First-principles data

| Formula | System | Method | Remark | Result |
|---|---|---|---|---|
| reaction MoO2(acac)2* → MoO2(acac)* + acac* on Mo(321) precovered with 5.4 Al per nm² | 1.67 nm² cell, acac: acetylacetonate | optB88-vdW//rev-vdW-DF2 | the same calculation in rev-vdW-DF2 missed its lab check on clean surfaces' barriers; the barrier may be too high, as the path starts above the reactants' lowest state | activation barrier from the adsorbed reactant 0.87 eV; energy of the transition state relative to the gas-phase reactant -5.28 eV |
| CH2C(a) → CHC(a) + H(a) on Al-terminated Al3Ti(110) predosed to a coverage of 10.7 C atoms/nm² | surface cell area 1.4 nm² | RPBE//rev-vdW-DF2 | the surface itself rearranges; the layer rearranges into a lower form than its reference; the layer has a lower arrangement that the search missed; counts from the reactant's rearranged layer; may include a further rebuilding of the surface | activation barrier from the adsorbed reactant 0.71 eV |
| the reaction CCCHCHCC* → CCHCHCC* + C* on Rh(100) | - | optB88-vdW//rev-vdW-DF2 | the same calculation in rev-vdW-DF2 missed its lab check | activation barrier from the adsorbed reactant 1.33 eV |
| dissociation of adsorbed cyclo[CH(SiI2)CHCHCHCH] into adsorbed Cp and adsorbed SiI2 on Si/Ti-terminated C54 TiSi2(131), with axes a < b < c | - | RPBE//rev-vdW-DF2 | - | activation barrier from the adsorbed reactant 0.63 eV |
| splitting of surface-bound SiH3N(CH3)2 into adsorbed SiH2N(CH3)2 and one hydrogen adatom on the silicon-terminated (112) face of tetragonal MoSi2 precovered with 8.1 chlorine atoms per square nanometer | surface cell area 1.24 nm² | rev-vdW-DF2 | this method missed its lab check on clean surfaces' barriers; the surface itself rearranges; the layer has a lower arrangement that the search missed; the saddle has no imaginary mode on a rigid slab; may include a further rebuilding of the surface | activation barrier from the adsorbed reactant 1.50 eV |
| the reaction CH3N(CH)CHC(CH2)O* → CH3NCHC(CH2)O* + CH* on Ni/Si-terminated NiSi(010) (axes b < a < c) | - | RPBE//rev-vdW-DF2 | - | activation barrier from the adsorbed reactant 1.36 eV |
| the reaction N2O* → NO* + N* on Ru(0001) precovered with 1.3 dmbd per nm² | 1.59 nm² cell, dmbd: 2,3-dimethylbutadiene | optB88-vdW//rev-vdW-DF2 | the same calculation in rev-vdW-DF2 missed its lab check on clean surfaces' barriers; the top lies below the separated reactants or products | activation barrier from the adsorbed reactant -0.07 eV; reverse activation barrier from the separately adsorbed products 2.23 eV; energy of the transition state relative to the gas-phase reactant -1.34 eV |
| the reaction RuO* → Ru* + O* on Al/Ru-terminated RuAl(110) | - | optB88-vdW//rev-vdW-DF2 | the same calculation in rev-vdW-DF2 missed its lab check | activation barrier from the adsorbed reactant 0.16 eV |
| the reaction Ir(hfac)(CO)* → Ir(hfac)* + CO* on Ir(100) | hfac: hexafluoroacetylacetonate | RPBE//rev-vdW-DF2 | a bond is so stretched that an adsorbate may be little more than its pieces; the barrier may be far too high, as the path may not begin at the reactant's lowest pose | activation barrier from the adsorbed reactant 0.43 eV |
| reaction Al(Me-amd)(CH3)* → Al(Me-amd)* + CH3* on Al/Cu-terminated θ-CuAl2(101) | Me-amd: N,N'-dimethylacetamidinate | rev-vdW-DF2 | this method missed its lab check | activation barrier from the adsorbed reactant 0.70 eV |
| SiH2Cl2(a) → SiH2Cl(a) + Cl(a) on Si-terminated Mo3Si(110) predosed to a coverage of 14.8 F atoms/nm² | surface cell area 1.35 nm² | optB88-vdW//rev-vdW-DF2 | the same calculation in rev-vdW-DF2 missed its lab check on clean surfaces' barriers; the surface itself rearranges; the layer rearranges into a lower form than its reference; it may split as it lands; the layer has a lower arrangement that the search missed; counts from the reactant's rearranged layer; the top may be too high, as its layer is in a higher form than the reactant's; may include a further rebuilding of the surface | activation barrier from the adsorbed reactant 2.48 eV |
| reaction Hf(N(CH3)2)3(NH3)(Cp)* → Hf(N(CH3)2)3(Cp)* + NH3* on Hf/N-terminated HfN(100) | - | RPBE//rev-vdW-DF2 | - | activation barrier from the adsorbed reactant 0.27 eV |
| dissociation of adsorbed AlHBr into AlBr* and H* on Al-terminated ZrAl3(110) (D0₂₃ structure) | - | rev-vdW-DF2 | this method missed its lab check | activation barrier from the adsorbed reactant 0.27 eV |
| the reaction Al(CH3)2Cl* → Al(CH3)Cl* + CH3* on Al-terminated NiAl(100) | - | r2SCAN+rVV10//rev-vdW-DF2 | the same calculation in rev-vdW-DF2 missed its lab check; it probably has a faster way to split | activation barrier from the adsorbed reactant 0.02 eV; energy of the transition state relative to the gas-phase reactant -2.14 eV |
| the reaction Cu(iPr-amd)* → Cu* + iPr-amd* on Al/Cu-terminated η2-CuAl(001) (axes b < c < a) | iPr-amd: N,N'-diisopropylacetamidinate | r2SCAN+rVV10//rev-vdW-DF2 | the same calculation in rev-vdW-DF2 missed its lab check | activation barrier from the adsorbed reactant 1.06 eV; energy of the transition state relative to the gas-phase reactant -3.69 eV |
| dissociation of adsorbed RhCl3 into adsorbed RhCl2 and adsorbed Cl on the Si-terminated (011) surface of MnP-type RhSi (b < a < c setting) precovered with 20.2 Rh per nm² | surface cell area 1.58 nm² | optB88-vdW//rev-vdW-DF2 | the same calculation in rev-vdW-DF2 missed its lab check on clean surfaces' barriers; an adsorbed state may be short-lived; it may split as it lands; the saddle is mainly another motion than the bond's breaking | activation barrier from the adsorbed reactant 0.19 eV |